Cd₄S₃Te [R-3m, rhombohedral] was studied in r²SCAN (remark: doubtful), where its density of states within about 0.4 eV of the Fermi energy equals 0.115 states/eV per atom.